surface step H2O* + I* ⟶ HI* + OH* on NiAl(100) terminated by Al / RPBE//rev-vdW-DF2 (remark: not checked against measurements) / reaction energy with each species adsorbed separately: 0.85 eV
a-Ga-Zn-O (cation ratio Ga:Zn = 1:1), O atom (bonded to 1 Ga and 2 Zn; 3.04 Å from the defect) at an O vacancy holding one H (charge -1; as H on metal; the missing O was bonded to 2 Ga and 1 Zn; nearest metals Zn at 1.7 Å, Ga at 1.7 Å, Ga at 2.1 Å, Zn at 3.4 Å and Ga at 3.5 Å) / r²SCAN (remark: such values missed their lab check; a learned potential made the glass; metals trap two of the electrons) / ¹⁷O QCC (C_Q): 3.81 MHz / asymmetry ηQ of the quadrupole coupling tensor: 0.61
a-In-Ga-O (cation ratio In:Ga = 1:1), In atom (bonded to 6 O; 3.51 Å from the defect) at an O vacancy (charge +2; the missing O was bonded to 3 In; nearest metals In at 2.7 Å, In at 2.7 Å, Ga at 2.8 Å, In at 2.9 Å and In at 3.2 Å) / LAK on r2SCAN geometries (remark: such values missed their lab check, which had only other elements; a learned potential made the glass) / quadrupole coupling constant C_Q of ¹¹⁵In: 250 MHz
a-Ga-Zn-O (cation ratio Ga:Zn = 2:1), O atom (bonded to 1 Ga and 2 Zn; 3.54 Å from the defect) at an O vacancy (charge 0; the missing O was bonded to 2 Ga and 2 Zn; nearest metals Zn at 2.1 Å, Ga at 2.2 Å, Ga at 2.2 Å, Zn at 2.3 Å and Ga at 3.5 Å) / r²SCAN (remark: such values missed their lab check; a learned potential made the glass) / ¹⁷O QCC (C_Q): 5.30 MHz / asymmetry ηQ of the quadrupole coupling tensor: 0.83
the reaction SiH3N(CH3)2* → N(CH3)2* + SiH3* on Si-terminated TaSi2(10-12) precovered with 7.9 CH3 per nm², 1.53 nm² cell / rev-vdW-DF2 (remark: the layer has a lower arrangement that the search missed; the saddle has no imaginary mode on a rigid slab; the surface itself rearranges; the layer rearranges into a higher form than its reference, and a lower one may exist) / d(N–Si) at the transition state for the bond being cleaved: 2.88 Å / Bader charge on the adsorbate in the transition state (net): -1.21 e / ZPE correction to Ea,fwd: -0.02 eV
cleavage of adsorbed C2H4 into 2 surface-bound CH2 fragments on the Si-terminated (210) facet of HfSi (unit cell with b < c < a) / harmonic transition-state theory on RPBE//rev-vdW-DF2 / base-10 logarithm of the forward reaction rate constant in s⁻¹ at 200 °C: -3.9 / base-10 logarithm of the forward reaction rate constant in s⁻¹ at 300 °C: -1.2 / base-10 logarithm of the forward reaction rate constant in s⁻¹ at 400 °C: 0.7 / common logarithm of the rate constant of the back reaction in s⁻¹ per site, at 300 °C and unit coverages: -1.3 / log10 γ at 300 °C, γ = reaction probability per gas-surface collision: -14.7
elementary step cyclo[C(CH)CHCHCHCH]_ads → CHCHCHCHCCH_ads at the Hf/N-terminated HfN(100) surface / rev-vdW-DF2 (remark: this method missed its lab check) / activation energy (Ea) relative to the adsorbed reactant state: 1.45 eV
cluster of 3 Mg atoms on the bare AlN(10-10) surface, unreacted with the surface / GGA-PBEsol (remark: the same calculation in r2SCAN+rVV10 missed its lab check) / relative energy of the upright or heaped isomer with respect to the flat-lying isomer: 0.17 eV
beta-Si3N4 in P63/m, V on Si's site, charge +1, no free-carrier scattering, 1e20 defects/cm³, averaged over directions / HSE06 (partly with r2SCAN force constants) + T-matrix and Boltzmann transport (remark: the same calculation in r2SCAN missed its lab check on dopants that give free carriers; this method makes the pure crystal's conductivity far too high) / κ_lat at room temperature with the defects modeled as pure mass disorder: 161 W/m·K
trigonal YOF, Pd dopant on an Y site (Pd_Y) / HSE (remark: less sure for a partly filled d or f shell; the host's gap may be too narrow) / E(-/2-) - E_VBM: 4.05 eV / E_CBM - E(-/2-): 2.59 eV / E(2-/3-) - E_VBM: 5.08 eV / E_CBM - E(2-/3-): 1.56 eV
diamond (C), complex formed by a substitutional Si atom and a substitutional S atom (Si_C–S_C), charge -1, spin 1/2, about Cs symmetry, nucleus: Si with 3 C at 1.72 to 1.73 Å and 1 S at 1.93 Å, part of the defect, 2.73 Å from the atom with the most spin / PBEsol on HSE06 geometries (remark: the isotropic part lacks core polarization) / isotropic part of the ²⁹Si hyperfine tensor: -36.8 MHz / A_dip(²⁹Si) (A∥ = A_iso + 2A_dip): -0.74 MHz
O_i in a-In-Ga-Zn-O (In:Ga:Zn = 4:1:1), at a site where it rests at charge 0 as a peroxide ion, with O bonded to In at 2.32 Å, In at 2.35 Å, Zn at 2.49 Å, and O bonded to In at 2.24 Å, In at 2.27 Å, In at 2.62 Å, Fermi level at the conduction band minimum, against ½O2 / r²SCAN (remark: a learned potential made the glass; not checked against measurements, and a related check on crystals missed; one site in one model; includes a lasting rearrangement of the glass) / formation energy in charge state -2: -0.58 eV
the reaction Al(N(CH3)2)(EtCp)* → Al(N(CH3)2)* + (EtCp)* on Al/Ir-terminated IrAl(110) / harmonic transition-state theory on rev-vdW-DF2 (remark: this method missed its lab check on barriers; an adsorbate's ring lies on the surface, and has nearly left its metal) / base-10 logarithm of the forward reaction rate constant in s⁻¹ at 200 °C: 9.1 / base-10 logarithm of the forward reaction rate constant in s⁻¹ at 300 °C: 9.9 / base-10 logarithm of the forward reaction rate constant in s⁻¹ at 400 °C: 10.4
wurtzite GaN in P6_3mc, Mo interstitial (Mo_i), charge +2, spin 1, about Cs symmetry, nucleus: Ga with 4 N at 1.91 to 1.99 Å, 3.87 Å from the atom with the most spin, mean of 2 alike / PBEsol on HSE06 geometries (remark: the isotropic part lacks core polarization) / isotropic hyperfine parameter a(⁶⁹Ga): 9.68 MHz / Ga-69 dipolar hyperfine constant A_dip (A∥ = A_iso + 2A_dip): 0.58 MHz
amorphous In-Ga-Zn-O (In:Ga:Zn = 1:3:6), O atom (bonded to 4 Zn; 3.40 Å from the defect) at interstitial H (charge +1; as a hydroxyl; nearest metals Zn at 2.5 Å, Zn at 2.5 Å, Zn at 2.6 Å, Ga at 3.1 Å and In at 3.6 Å) / LAK on r2SCAN geometries (remark: such values missed their lab check; a learned potential made the glass; includes a lasting rearrangement of the glass) / ¹⁷O QCC (C_Q): 1.80 MHz
4H-SiC in P63mc, Au on C's site, 4H polytype, hexagonal (h) C site, charge +3 / r2SCAN + T-matrix (remark: not checked against measurements; the defect's scattering is probably a little low; a charged defect's resonance can depend on the cell's size) / lowest phonon resonance frequency (sharp or broad resonance) in the scattering phase shifts: 2.3 THz
N on O's site near the interface of amorphous Al2O3 on amorphous InGaZnO4, 1.8 Å into the amorphous InGaZnO4 from interface 2, at a site bonded to 2 In + 2 Zn / TASK (remark: one site in one model; the same calculation in HSE06 missed its lab check) / defect effective U parameter centered on charge state 0: 0.39 eV
OH-covered monoclinic HfO2(-111) (2.3 terminal OH nm⁻², 2.3 bridging OH nm⁻²), band of the bend of OH bonded to two Hf (the lower in wavenumber of 2 such; 2 modes per cell) at the reacting site before the step O-H* + MoOCl4 → O-MoOCl3* + HCl, 1.3 nm² cell / GGA-PBEsol (remark: not checked against measurements; other bonds also changed, which the equation doesn't show; rough, from few k-points) / absolute IR intensity A per cell (E ∥ surface, both directions summed): 270 km/mol
Ga vacancy near the Si3N4/Al0.25Ga0.75N interface, polar faces, 5.8 Å into the Al0.25Ga0.75N from interface 1, the metal face, (0001), of Al0.25Ga0.75N against Si3N4, at a site bonded to 4 N / HSE (remark: one site in one model; the defect moves or rebonds away from this site) / net magnetic moment (spin only) in charge state +4: 1 μB / minimum N–N distance across the vacancy (q = +4): 1.26 Å / peak single-atom spin from Hirshfeld population analysis, on N, in the +4 charge state: 0.73 μB
rocksalt MgO, Re dopant on a Mg site (Re_Mg), charge -1 / r²SCAN / Re–O interatomic distance (6 closest O neighbours): 2.25 Å / Re–O bond-stretching force constant (6 nearest O neighbours): 8.4 eV/Å²
gaseous CrCp(CO)(NO), name: carbonyl(cyclopentadienyl)(nitrosyl)chromium / binary-encounter-Bethe (BEB) theory on G0W0 levels//ωB97X-D3(BJ) (remark: not checked against measurements; spin-contaminated) / total electron ionization (EI) cross-section maximum: 22.1 Å² / electron energy at the ionization cross section maximum: 82 eV
amorphous In-Ga-Zn-O (In:Ga:Zn = 1:2:1), hydroxyl's O at interstitial H (charge +1) / r2SCAN with a full core hole (remark: such values missed their lab check; a learned potential made the glass; some sites include a lasting rearrangement of the glass) / 1σ dispersion of the change in X-ray absorption centroid position at the oxygen K edge over 32 sites: 0.23 eV / site-matched ΔEc of the O K edge relative to the pristine host, averaged over 8 sites bonded to 2 Ga: 0.92 eV / average shift in the center of gravity of the O K-edge absorption relative to the same atom without the defect (5 sites with 1 Ga and 1 Zn nearest neighbors): 0.87 eV / average shift in the center of gravity of the O K-edge absorption relative to the same atom without the defect (3 sites with 2 In and 1 Zn nearest neighbors): 0.80 eV / average shift in the center of gravity of the O K-edge absorption relative to the same atom without the defect (5 sites with 1 In and 1 Ga nearest neighbors): 1.22 eV / average defect-induced shift in the spectral centroid of the O K edge, same atom with and without the defect, for the 3 absorbing sites bonded to 1 In, 1 Ga and 1 Zn: 0.83 eV
reaction Si2H6* → 2 SiH3* on Co/Si-terminated CoSi(100) precovered with 3.2 Me-amd per nm², 1.56 nm² cell, Me-amd: N,N'-dimethylacetamidinate / harmonic transition-state theory on RPBE//rev-vdW-DF2 (remark: the layer has a lower arrangement that the search missed; the saddle has no imaginary mode on a rigid slab) / common logarithm of the rate constant of the back reaction in s⁻¹ per site, at 300 °C and unit coverages: 2.9 / log10 of the reactive sticking coefficient at 300 °C, neglecting site blocking by the layer: -18.4
TiN in Fm-3m, vacancy-mediated Cd diffusion, on Ti's site, paired with a vacancy of Ti / r²SCAN / Bader charge on Cd in the most stable configuration: 1.11 e / local magnetic moment on Cd in the most stable configuration: 0 μB / defect relaxation volume in the ground state: 3.9 Å³ / minimum Cd-N distance in the ground state: 2.24 Å